Computed values

crystal & system & theory & r_Ir–N (new bond in product 1) [angstrom] & MBO of the newly formed Ir–N bond in product 1 & first product's Hirshfeld charge on iridium [e] & length of the newly formed H–C bond in the second product [angstrom] & BO_Mayer(H–C) of the new bond in product 2 \\
\hline
gas-phase protolysis Ir(MeCp)(cod) + N2H4 → Ir(NH2NH)(cod) + MeCpH & MeCpH: 1-methylcyclopentadiene, cod: 1,5-cyclooctadiene & ωB97X-D3(BJ) & 2.01 & 1.26 & 0.14 & 1.11 & 0.92 \\